Simulation summary

Crystal & Symmetry & Method & Result \\
\hline
Gd3ZrO & Pm-3m, no. 221 & DFT-r2SCAN & average Bader volume of Gd 23.2 Å^3; average Bader volume of Zr 36.1 Å^3; average Bader volume of O 12.5 Å^3 \\
Ca2Ag3Al & Fmmm & DFT-r2SCAN & average Bader volume of Ca 14.6 Å^3; average Bader volume of Ag 29.9 Å^3; average Bader volume of Al 20.4 Å^3 \\
TlCoMnCl6 & P1, no. 1 & r2SCAN+U+rVV10 & average Bader volume of Tl 31.4 Å^3; average Bader volume of Co 10.6 Å^3; average Bader volume of Mn 9.7 Å^3; average Bader volume of Cl 29.5 Å^3 \\
C6H4BrNO2 & P2_1/c, no. 14 & r2SCAN+rVV10 & average Bader volume of C 8.9 Å^3; average Bader volume of H 4.5 Å^3; average Bader volume of O 17.0 Å^3; average Bader volume of N 14.3 Å^3; average Bader volume of Br 33.2 Å^3 \\
Zr2IrAl3 & P63/mmc & DFT-r2SCAN & average Bader volume of Zr 15.8 Å^3; average Bader volume of Ir 34.0 Å^3; average Bader volume of Al 12.2 Å^3 \\
MgTaN2 & I41/amd & DFT-r2SCAN & average Bader volume of Mg 4.3 Å^3; average Bader volume of Ta 10.5 Å^3; average Bader volume of N 12.9 Å^3 \\
YCu4Ge2 & P4_2/mnm, no. 136 & DFT-r2SCAN & average Bader volume of Y 15.0 Å^3; average Bader volume of Cu 13.2 Å^3; average Bader volume of Ge 18.9 Å^3 \\
La5Rh4 & Pnma, no. 62 & DFT-r2SCAN & average Bader volume of La 22.9 Å^3; average Bader volume of Rh 27.3 Å^3 \\
Zr4AlPN2 & P-6m2 & DFT-r2SCAN & average Bader volume of Zr 13.8 Å^3; average Bader volume of Al 25.1 Å^3; average Bader volume of P 20.9 Å^3; average Bader volume of N 12.9 Å^3 \\
RbGaPaCl6 & P-31c, no. 163 & r2SCAN+rVV10 & average Bader volume of Rb 29.0 Å^3; average Bader volume of Ga 25.8 Å^3; average Bader volume of Pa 19.7 Å^3; average Bader volume of Cl 34.9 Å^3 \\
In2SnGeBr6 & P4mm, no. 99 & r2SCAN+rVV10 & average Bader volume of In 39.3 Å^3; average Bader volume of Sn 21.7 Å^3; average Bader volume of Ge 17.4 Å^3; average Bader volume of Br 39.6 Å^3 \\
V8Cr & I4/mmm, no. 139 & DFT-r2SCAN & average Bader volume of V 13.0 Å^3; average Bader volume of Cr 14.3 Å^3 \\
YPt2In7 & I4/mmm, no. 139 & DFT-r2SCAN & average Bader volume of Y 16.9 Å^3; average Bader volume of Pt 25.5 Å^3; average Bader volume of In 22.9 Å^3 \\
K2PaCl4F2 & C2/m, no. 12 & r2SCAN+rVV10 & average Bader volume of K 21.4 Å^3; average Bader volume of Pa 19.1 Å^3; average Bader volume of Cl 32.1 Å^3; average Bader volume of F 17.1 Å^3 \\
K3(AsF6)Cl2 & C2/m & DFT-r2SCAN & average Bader volume of K 21.6 Å^3; average Bader volume of As 5.0 Å^3; average Bader volume of Cl 38.6 Å^3; average Bader volume of F 16.5 Å^3 \\
NH4HCO3 & Pccn, no. 56 & r2SCAN+rVV10 & average Bader volume of C 3.2 Å^3; average Bader volume of H 2.3 Å^3; average Bader volume of O 16.3 Å^3; average Bader volume of N 15.5 Å^3 \\
Zn2SnTe4 & P-42m, no. 111 & r2SCAN+rVV10 & average Bader volume of Zn 17.1 Å^3; average Bader volume of Sn 25.8 Å^3; average Bader volume of Te 40.0 Å^3 \\
BaGa2As2 & P2_1/c, no. 14 & r2SCAN+rVV10 & average Bader volume of Ba 27.7 Å^3; average Bader volume of Ga 18.1 Å^3; average Bader volume of As 31.7 Å^3 \\
C2H6Te2 & C2/c, no. 15 & r2SCAN+rVV10 & average Bader volume of C 12.3 Å^3; average Bader volume of H 6.3 Å^3; average Bader volume of Te 38.1 Å^3 \\
C7H15NaO7Te & P21 & r2SCAN+rVV10 & average Bader volume of Na 8.3 Å^3; average Bader volume of H 3.9 Å^3; average Bader volume of C 10.6 Å^3; average Bader volume of O 17.1 Å^3; average Bader volume of Te 21.7 Å^3 \\
SrRh2InGe & P4/nmm, no. 129 & DFT-r2SCAN & average Bader volume of Sr 17.8 Å^3; average Bader volume of Rh 22.4 Å^3; average Bader volume of In 20.5 Å^3; average Bader volume of Ge 17.4 Å^3 \\
Ac2MgMnS6 & P2_1/c, no. 14 & DFT-r2SCAN & average Bader volume of Mg 5.6 Å^3; average Bader volume of Mn 9.3 Å^3; average Bader volume of Ac 23.7 Å^3; average Bader volume of S 26.6 Å^3 \\
Fr6PoO6 & R-3, no. 148 & r2SCAN+rVV10 & average Bader volume of Fr 37.2 Å^3; average Bader volume of Po 12.5 Å^3; average Bader volume of O 16.1 Å^3 \\
U(C2O4)2·2H2O & C2/c, no. 15 & r2SCAN+rVV10 & average Bader volume of U 15.6 Å^3; average Bader volume of H 1.8 Å^3; average Bader volume of C 5.1 Å^3; average Bader volume of O 15.4 Å^3 \\